Simulation summary

Formula & Case & Method & Remark & E(+4/+3) − E$_{V}$ in terms of the 4H-SiC valence band edge [eV] & E(+3/+2) − E$_{V}$ in terms of the 4H-SiC valence band edge [eV] \\
\hline
a Si vacancy with added 2 H near the interface of SiO2 on the polar faces of 4H-SiC & 0.7 Å into the 4H-SiC from interface 1, the Si face, (0001), of 4H-SiC against SiO2 & hybrid DFT (HSE06) & one site in one model; a metastable level; the passivant doesn't stay bonded at the defect; the defect moves or rebonds away from this site; includes a wider rearrangement of the stack; its depth differs with its charge; this method missed its lab check & 0.61 & 1.05 \\